## clean Si(111)-(2×2) adatom–rest-atom surface, Cl atom (bonded to Hf, and to Si of the surface) of intact adsorbed HfCl4, θ = 0.65 nm⁻²
r2SCAN on r2SCAN+rVV10 geometries results
remark: the real surface's full reconstruction is left out; partly dissociated, with a bond stretched by over 18%; at best metastable, as a reacted form is lower
Bader charge on Cl in the ground state: -0.72 e
q_Bader(Cl) with the core hole (hole charge included): -0.05 e
adsorbate Bader electron gain in the core-hole state (overstates charge transfer): 0.31

## bare Ge(100), with buckled dimers (p(2×2)), Cl atom (bonded to Ge of the surface) of reacted PCl3 (split into Cl2P (on Ge) and Cl (on Ge)), coverage 0.78 per nm²
r2SCAN on r2SCAN+rVV10 geometries results
remark: other products may be lower
Bader charge on Cl in the ground state: -0.57 e
q_Bader(Cl) with the core hole (hole charge included): 0.07 e
adsorbate Bader electron gain in the core-hole state (overstates charge transfer): 0.30

## added chlorine atom in amorphous Mo2C, one cell, lowest-energy site, 5 × Mo at 2.34, 2.38, 2.38, 2.45, 2.95 Å
r2SCAN results
remark: a most stable site has a host atom moved to another place, and a lower one may have been missed; a learned potential made the glass
Bader charge on Cl: -0.71 e
approximate volume change per added Cl atom: 15.8 Å3
maximum atomic displacement in the host (occurring for C): 2.16 Å

## amorphous HfO2 with 6.7 OH per nm², Cl atom (in Cl4Ta; bonded to Ta; accepting an H bond from O) of the adsorbed product of the step O-H* + TaCl5 → O-TaCl4* + HCl, coverage 0.84 per nm²
r2SCAN on r2SCAN+rVV10 geometries results
remark: one small patch, and a learned potential made the glass; the product may have lower forms
Bader charge on Cl in the ground state: -0.68 e
q_Bader(Cl) with the core hole (hole charge included): 0.04 e
adsorbate Bader electron gain in the core-hole state (overstates charge transfer): 0.21

## clean (111) surface of copper, Cl atom (bonded to W) of intact adsorbed WCl5, θ = 1.14 nm⁻²
r2SCAN on r2SCAN+rVV10 geometries results
remark: may be in another magnetic state
Bader charge on Cl in the ground state: -0.48 e

## clean (0001) surface of cobalt, Cl atom (bonded to 3 Co of the surface) of the adsorbed product of the step AlCl3 → AlCl2* + Cl*, θ = 1.19 nm⁻²
r2SCAN on r2SCAN+rVV10 geometries results
remark: the product may have lower forms
Bader charge on Cl in the ground state: -0.54 e
q_Bader(Cl) with the core hole (hole charge included): -0.04 e
adsorbate Bader electron gain in the core-hole state (overstates charge transfer): 0.56

## bare θ-TaN(0001), ending in Ta, Cl atom (in Cl2Hf; bonded to Hf, and to Ta of the surface; one of 2 alike) of reacted HfCl4 (split into Cl2Hf (on Ta) and 2 × Cl (on Ta)), θ = 1.12 nm⁻²
r2SCAN on r2SCAN+rVV10 geometries results
remark: the surface is metastable, as it has a lower form; other products may be lower
Bader charge on Cl in the ground state: -0.70 e
q_Bader(Cl) with the core hole (hole charge included): -0.08 e
adsorbate Bader electron gain in the core-hole state (overstates charge transfer): 0.69
full span of initial-state Cl 2p3/2 XPS shifts within the set of like atoms (highest − lowest): 0.09 eV

## (0001)-oriented β-Si3N4 with surface concentrations of 6.0 × 10¹⁴ NH2/cm² and 6.0 × 10¹⁴ NH/cm², Cl atom (in BClH3N2; bonded to B; accepting an H bond from N) of the adsorbed product of the step N-BCl2* + N2H4 → N-BCl(NHNH2)* + HCl (earlier: BCl3 binds at N-H and loses Cl as HCl), θ = 0.67 nm⁻²
r2SCAN on r2SCAN+rVV10 geometries results
remark: the product may have lower forms
Bader charge on Cl in the ground state: -0.75 e
q_Bader(Cl) with the core hole (hole charge included): 0.02 e
adsorbate Bader electron gain in the core-hole state (overstates charge transfer): 0.17

## OH/H-terminated Si0.5Ge0.5(100) (OH on Si and H on Ge of each dimer, alternating sides along the row), Cl atom (in Cl3Si; bonded to Si; one of 3 alike) of reacted SiHCl3 (split into Cl3HOSi (with OH from the slab, with no bond to the surface) and H (on Si)), θ = 0.82 nm⁻²
r2SCAN on r2SCAN+rVV10 geometries results
remark: one random arrangement of the alloy; other products may be lower
Bader charge on Cl in the ground state: -0.75 e
q_Bader(Cl) with the core hole (hole charge included): 0.03 e
adsorbate Bader electron gain in the core-hole state (overstates charge transfer): 0.09
full span of initial-state Cl 2p3/2 XPS shifts within the set of like atoms (highest − lowest): 0.07 eV

## Ru(0001), with a full layer of H in fcc hollows, Cl atom (bonded to Al; one of 2 alike) of intact adsorbed AlMeCl2, coverage 0.99 per nm²
r2SCAN on r2SCAN+rVV10 geometries results
Bader charge on Cl in the ground state: -0.81 e
q_Bader(Cl) with the core hole (hole charge included): -0.03 e
adsorbate Bader electron gain in the core-hole state (overstates charge transfer): 0.31
full span of initial-state Cl 2p3/2 XPS shifts within the set of like atoms (highest − lowest): 0.05 eV

## bare Ti(0001), Cl atom (in Cl2Hf; bonded to Hf, and to 2 Ti of the surface; one of 2 alike) of reacted HfCl4 (split into Cl2Hf (on Ti) and 2 × Cl (on Ti)), coverage 0.84 per nm²
r2SCAN on r2SCAN+rVV10 geometries results
remark: other products may be lower
Bader charge on Cl in the ground state: -0.80 e
q_Bader(Cl) with the core hole (hole charge included): -0.19 e
adsorbate Bader electron gain in the core-hole state (overstates charge transfer): 0.70
full span of initial-state Cl 2p3/2 XPS shifts within the set of like atoms (highest − lowest): 0.09 eV

## hydroxylated bixbyite Y2O3(111), with 3.1 bridging OH per nm², Cl atom (in Cl3Ti; bonded to Ti, and to 2 Y of the surface; one of 2 alike) of the adsorbed product of the step O-H* + TiCl4 → O-TiCl3* + HCl, coverage 0.52 per nm²
r2SCAN on r2SCAN+rVV10 geometries results
remark: the product may have lower forms
Bader charge on Cl in the ground state: -0.74 e
q_Bader(Cl) with the core hole (hole charge included): -0.01 e
adsorbate Bader electron gain in the core-hole state (overstates charge transfer): 0.21
full span of initial-state Cl 2p3/2 XPS shifts within the set of like atoms (highest − lowest): 0.07 eV

## a-InGaZnO4 with OH coverage of 6.9 nm⁻², Cl atom (in ClH2OSi; bonded to Si; accepting an H bond from O) of the adsorbed product of the step O-SiHCl2* + H2O → O-SiHCl(OH)* + HCl (earlier: SiHCl3 binds at O-H and loses Cl as HCl), θ = 0.86 nm⁻²
r2SCAN on r2SCAN+rVV10 geometries results
remark: one small patch, and a learned potential made the glass; the surface is metastable, as it has a lower form; the product may have lower forms
Bader charge on Cl in the ground state: -0.78 e
q_Bader(Cl) with the core hole (hole charge included): -0.02 e
adsorbate Bader electron gain in the core-hole state (overstates charge transfer): 0.15

## fluorinated hexagonal (wurtzite) ZnO(10-10) with a surface F density of 11.9 nm⁻², Cl atom (in Cl3Si; bonded to Si; one of 3 alike) of reacted SiCl4 (split into Cl3Si (on O) and Cl (on Zn)), θ = 0.75 nm⁻²
r2SCAN on r2SCAN+rVV10 geometries results
remark: the surface is metastable, as it has a lower form; other products may be lower
Bader charge on Cl in the ground state: -0.72 e
q_Bader(Cl) with the core hole (hole charge included): 0.02 e
adsorbate Bader electron gain in the core-hole state (overstates charge transfer): 0.16
full span of initial-state Cl 2p3/2 XPS shifts within the set of like atoms (highest − lowest): 0.24 eV

## monoclinic ZrO2 (P21/c), Cl on O's site next to Y on Zr's site, charge 0, on the O site with 3 Zr at 2.05 to 2.16 Å, atom: Cl with 4 Zr at 2.44 to 3.28 Å, 9 O at 2.62 to 3.02 Å and 1 Y at 2.69 Å, part of the defect
r2SCAN results
ground-state Bader charge of Cl: -0.70 e

## fluorinated bixbyite-type In2O3(111) with 3.4 F atoms/nm² in bridge sites, Cl atom (bonded to In of the surface) of reacted HCl (split into Cl (on In) and H (on O)), θ = 0.56 nm⁻²
r2SCAN on r2SCAN+rVV10 geometries results
remark: other products may be lower
Bader charge on Cl in the ground state: -0.66 e
q_Bader(Cl) with the core hole (hole charge included): 0.03 e
adsorbate Bader electron gain in the core-hole state (overstates charge transfer): 0.32

## clean (110) surface of tungsten, Cl atom (bonded to Si) of intact adsorbed SiCl4, θ = 0.88 nm⁻²
r2SCAN on r2SCAN+rVV10 geometries results
remark: at best metastable, as a reacted form is lower
Bader charge on Cl in the ground state: -0.72 e

## 4H-SiC (P63mc), Cl on C's site next to Sc on Si's site, 4H polytype, charge -2, on the C site with 4 Si at 1.88 to 1.90 Å and the Si site with 4 C at 1.88 to 1.89 Å, atom: Cl with 3 Si at 2.12 to 2.57 Å and 1 Sc at 2.31 Å, part of the defect
r2SCAN results
ground-state Bader charge of Cl: -0.85 e

## HfC (hafnium carbide) (Fm-3m, #225), interstitial Cl diffusion, kick-out configuration with Cl in place of C at the energy minimum, taken at the highest saddle for 3D migration, with 4 C and 3 Hf around Cl
r2SCAN results
Bader charge on Cl: -0.62 e
chlorine atomic volume V from Bader partitioning: 12.0 Å3